Simulation summary

r²SCAN predicts that an N vacancy near the interface of Si3N4 deposited on the polar faces of GaN (2.2 Å deep in a-Si3N4 on N-face GaN (000-1), interface 2, 3 Si neighbours) (remark: one site in one model; the glass itself may hold the carrier; a nearby site is lower; a lower state of another sort isn't counted; its rebonding leaves an atom further out short of a bond; not converged with the cell's size; the same calculation in HSE06 missed its lab check) has a thermodynamic charge transition level ε(+3/+1) referenced to the GaN valence band maximum of 0.86 eV. HSE gives interstitial As in rhombohedral LaAlO3 (space group R-3c) (in the lowest form on its migration path) (remark: rough, as the host's stress is far from linear; depends on the cell's size; a rival form or path lies close; not checked against measurements) a lowest principal value of the defect elastic dipole, q = -1, Fermi energy at the valence-band maximum (expansion positive) of 34.4 eV, a median eigenvalue of Pij for q = -1 and EF = Ev (positive = lattice expansion) of 39.4 eV and a largest principal elastic dipole component, q = -1, Fermi level referenced to and set at the VBM (positive sign for lattice dilation) of 54.4 eV. LDA on r2SCAN+rVV10 geometries predicts that the Ru(0001)/w-AlN(0001)/Ru(0001) junction in short circuit (8 cation planes thick, hcp Ru strained to fit the film, abrupt single-domain model, with 1/3 N added for each outermost cation at its top interface, at the bottom electrode) (remark: the same calculation in r2SCAN+rVV10 missed its lab check; includes any change in the interface's bonding) has a change in electron barrier height on polarisation reversal (pointing away from the electrode minus towards it) of -0.11 eV. LAK on r2SCAN geometries gives AlN:S (P63mc, [S] = 3.0×10²¹ cm⁻³, 6.25% of N sites) (periodically doped with neutral impurities, r2SCAN cell parameters from before doping, excluding SOC) (remark: not checked against measurements; other states lie between the host-like edges) a calculated doped-minus-undoped band gap difference using the host-like band edges of 0.006 eV. G0W0@ωB97X-D3(BJ)//ωB97X-D3(BJ) gives gaseous Mg(allyl) (name: (allyl)magnesium) (remark: not checked against measurements) an ionization energy of occupied level 7, counted from the highest, degenerate levels grouped of 14.6 eV, an ionization energy of occupied level 8, counted from the highest, degenerate levels grouped of 16.1 eV, an ionization energy of occupied level 9, counted from the highest, degenerate levels grouped of 18.5 eV, an ionization energy of occupied level 10, counted from the highest, degenerate levels grouped of 21.4 eV and an ionization energy of occupied level 11, counted from the highest, degenerate levels grouped of 25.0 eV. HSE06+rVV10 on r2SCAN+rVV10 geometries predicts that one Re atom on free-standing monolayer h-BN with a Stone-Wales defect (remark: the same calculation in r2SCAN+rVV10 missed its lab check) has a transition-state energy for penetration relative to the free atom of 0.76 eV and an ETS for penetration vs. adatom on the pristine sheet of 0.97 eV. DD-r2SCAN + one-dimensional multiphonon theory with HSE06 coupling gives C on Ge's site next to P on Ge's site in diamond-cubic Ge (space group Fd-3m) (net spin 1 μB at charge 0 and 0 μB at charge -1) (remark: the pair isn't bound at some charges; from an extrapolated curve; such values missed their lab check badly, and real capture can be far faster) an electron capture cross-section σn at 300 K via direct multiphonon emission, defect charge q = 0 before capture of 9.1e-15 cm². PBE0-D3(BJ)/SMD//B3LYP-D4 with 12 explicit outer waters gives the substitution of C2H3N3 for H2O in aqueous [Ru(C2H3N3)(H2O)5]²⁺ to form [Ru(C2H3N3)2(H2O)4]²⁺ (ligand, in any protonation state: 1,2,4-triazole) (remark: the same calculation in ωB97M-V/SMD missed its lab check; the method's mean absolute error on like measurements is 3.3 log units) a binding constant expressed as log10 K at 25 °C of 9.4. HSE gives a defect pair of a Si-site vacancy and an interstitial H atom in α-quartz O2Si (space group P3221) (spin magnetic moments of 2 and 1 μB in charge states +1 and 0, respectively) a donor level (0/+) above Ev of 2.36 eV and a donor level (0/+) below Ec of 5.46 eV. rev-vdW-DF2 predicts that an antiparallel bilayer of MoGe2N4 in AbBcBbA AcCbCcA stacking (sites lettered from the bottom, anions in capitals) (remark: not checked against measurements) has an energy relative to AbBcBbA BaAcAaB stacking of 81.46 meV per unit cell and a vdW gap d_vdW (atomic plane to atomic plane) of 3.444 Å. LDA predicts that Al- and F-doped o-Hf0.5Zr0.5O2 (Pca2₁), Al on 6.25% of cation sites and F on 3.12% of anion sites (unstressed, disorder represented by a single Hf15Zr15Al2O62F2 quasirandom cell) (remark: not checked against measurements) has a lattice constant a of 5.201 Å, a lattice parameter b of 4.975 Å and a lattice constant c of 5.008 Å. ωB97M-V with measured sublimation enthalpies gives the reaction Cu(acac)2(g) + 3 O3(g) → Cu(s) + 2 CH3C(O)CHO(g) + 2 CH2CO(g) + 3 O2(g) + H2O(g) (acac: acetylacetonate) (remark: this method missed its lab check) an enthalpy of reaction at 298 K of -7.59 eV. r2SCAN+rVV10//rev-vdW-DF2 predicts that N(CH3)3(ads) → CH3N(CH2)CH3(ads) + H(ads) on Al/Cu-terminated η2-CuAl(001) in the b < c < a axis setting (remark: not checked against measurements) has a surface reaction energy ΔE, each adsorbate in its own cell of 0.05 eV. r²SCAN predicts that Si on C's site next to Ti on Si's site in 4H-SiC (space group P63mc) (4H polytype, charge 0, on the C site with 4 Si at 1.89 Å and the Si site with 4 C at 1.88 to 1.89 Å) (remark: such values missed their lab check; the frozen core may make Si's shifts 10 to 20% too large) has a Si 2p XPS binding energy shift from the pristine host (initial-state approximation, one atom 1.2 Å away from the defect center) of -2.85 eV, a Si 2p binding-energy shift from the defect-free crystal in the initial-state approximation (average of 3 atoms 2.9 Å from the defect center) of -0.60 eV and a Si 2p binding-energy shift from the defect-free crystal in the initial-state approximation (average of 3 atoms 3.6 Å from the defect center) of 0.14 eV. HSE06 on r2SCAN geometries gives an O atom (bonded to 3 Ga; 3.87 Å from the defect) at an O vacancy with one H 4.0 Å away (charge +1; as H on metal; the missing O was bonded to 3 Ga; the metals nearest to the vacant site are Ga at 1.7 Å, Ga at 2.1 Å, Ga at 2.4 Å, Ga at 3.0 Å and Ga at 3.4 Å) in amorphous ternary oxide containing gallium and zinc in a mole ratio of 5 to 1 (remark: such values missed their lab check; a learned potential made the glass; includes a lasting rearrangement of the glass) a ¹⁷O C_Q of 5.04 MHz. r2SCAN+rVV10 on rev-vdW-DF2 geometries gives Pt single atom on defective free-standing 1H-TaS2 monolayer with one missing Ta atom (remark: not checked against measurements; leaving the opening costs more; noisy, as this method makes the sheet falsely magnetic) a penetration barrier through the sheet from the most stable site of 0.26 eV. r2SCAN+rVV10//rev-vdW-DF2 predicts that atomic titanium adsorbed on the Al-terminated (110) surface of Al3Ti with 5.7 preadsorbed Al(CH3) per nm² (cell cross-section 1.4 nm^2) (remark: the same calculation in rev-vdW-DF2 missed its lab check on clean surfaces; the layer rearranges into a lower form than its reference; the search may have missed a lower arrangement of the layer) has an E_f vs. bulk Ti of -0.43 eV and a ΔE_ads relative to the clean surface (positive = weaker adsorption) of -1.00 eV. r2SCAN+rVV10 predicts that Pd on Mg's site in MgZnSe2 (space group P-4m2) (an ordered alloy) (remark: this charge state isn't settled) has a Bader charge of the Pd atom in charge state +1 of 0.36 e. HSE06-D3(BJ)//r2SCAN+rVV10 gives the ligand transfer F* + SiHCl(CH3)2 → Cl* + SiHF(CH3)2, which hands Cl to a top Y atom (originally bonded to 3 O and 3 F) on fluorinated bixbyite Y2O3(111), with 3.1 F per nm² (1.94 nm² cell) (remark: r2SCAN+rVV10 missed its lab check on barriers; the reagent may bind far more strongly at the surface's O) an activation energy from the adsorbed state of 1.00 eV and a maximum energy climb along the path through desorption, from any state to a later one of 1.00 eV. r²SCAN gives a defect pair of a Mg atom occupying a Ga lattice site and an interstitial Be atom in hexagonal GaN (defect charge of +1) a N Bader charge (mean of 2 atoms, 1.5 Å from defect centre) of -1.93 e, a Bader charge of one N atom 2.6 Å from the defect center of -1.74 e, a Bader charge of one N atom 2.7 Å from the defect center of -1.84 e, a Ga Bader charge (mean of 4 atoms, 2.8 Å from defect centre) of 1.58 e, a Bader charge of one N atom 2.8 Å from the defect center of -1.74 e and a Bader charge of one N atom 3.0 Å from the defect center of -1.61 e. collision-limit rate theory on ωB97M-V//ωB97X-D3(BJ) predicts that TaH3Br2 + BH3 → TaH4Br + BH2Br (gas-phase ligand exchange) (remark: not checked against measurements; no saddle was found, and the real rate may be far lower; the pair may be trapped as a complex) has an upper limit to log₁₀ k at 100 °C (high-pressure limit, k in cm³ molecule⁻¹ s⁻¹) of -24.1, an upper limit to log₁₀ k at 200 °C (high-pressure limit, k in cm³ molecule⁻¹ s⁻¹) of -20.7, an upper limit to log₁₀ k at 300 °C (high-pressure limit, k in cm³ molecule⁻¹ s⁻¹) of -18.5 and an upper limit to log₁₀ k at 400 °C (high-pressure limit, k in cm³ molecule⁻¹ s⁻¹) of -16.9. r2SCAN + one-dimensional multiphonon theory with HSE06 coupling gives a Cr atom occupying a Mg lattice site in rock-salt MgO (spin magnetic moments of 3 and 4 μB in charge states +1 and 0, respectively) (remark: from an extrapolated curve; such values missed their lab check badly, and real capture can be far faster) an electron capture cross-section σn at 300 K via direct multiphonon emission, defect charge q = +1 before capture of 2.7e-14 cm². ωB97M-V/SMD//B3LYP-D4 gives wet-chemical oxidation of the Ge-Ge bond in the germanium model cluster Ge(GeH3)3-GeH3 by aqueous peracetic acid containing HF (3 extra explicit H2O, preassociated etchant at 1 mol/L, concerted oxidation) (remark: this method missed its lab check; B3LYP-D4 and ωB97M-V disagree, so the saddle may be misplaced; probably too high, as this functional overestimates saddles with a long O-O bond; ωB97M-V's barriers for Ge and SiGe are far above those from measured etch rates) a gas-phase electronic contribution to the activation free energy at 25 °C of 144.1 kJ mol⁻¹, a continuum solvation contribution to the Gibbs energy of activation at 25 °C of -45.8 kJ mol⁻¹, a vibrational zero-point term in the activation Gibbs energy at T = 25 °C of 0.0 kJ mol⁻¹, a thermal enthalpy term in the activation free energy at 25 °C of 4.3 kJ mol⁻¹ and a −TΔS contribution to ΔG‡ at 25 °C of 48.9 kJ mol⁻¹. harmonic transition-state theory on rev-vdW-DF2 predicts that the dissociation of adsorbed CH3F into adsorbed CH3 and F on Co(0001) (remark: this method missed its lab check on barriers; the barrier may be too low, as DFT didn't follow the whole path) has a log10 of the forward rate constant in s⁻¹ at 200 °C of 2.7, a log10 of the forward rate constant in s⁻¹ at 300 °C of 4.5, a log10 of the forward rate constant in s⁻¹ at 400 °C of 5.9, a log10(k_rev/s⁻¹) at 300 °C, per site at unit coverages of -4.9 and a log10 γ at 300 °C, γ = reaction probability per gas-surface collision of -8.1.